When C substituting for B (3-fold site) in Nb3B4 (C2/m) (1 in 20) is calculated with r2SCAN+SOC (remark: doubtful: it includes the strain energy of another functional's geometry), the ΔE_sub is 2.33 eV.